With the Bethe-Salpeter equation (on r2SCAN's bands), we obtain for NdInO₃ (neodymium indium oxide) (#185) (gap: G0W0) a lowest singlet exciton binding energy from the Bethe–Salpeter equation of 0.299 eV, a splitting between the lowest singlet and the lowest bright exciton of 64 meV, an E(first non-dark singlet) − E(S1) of 64 meV, a first bright exciton's total oscillator strength of 0.97 per nm³, a first bright exciton's oscillator strength in its most strongly absorbed polarisation of 1.5 per nm³ and an E(S1) − E(T1) of 89.0 meV.
Calculations on BaPdP2O7 (Pnma) with the Bethe-Salpeter equation (on r2SCAN's bands) yield a lowest singlet exciton binding energy from the Bethe–Salpeter equation of 2.253 eV, an E(first non-dark singlet) − E(S1) of 1454 meV and an E(S1) − E(T1) of 858.8 meV.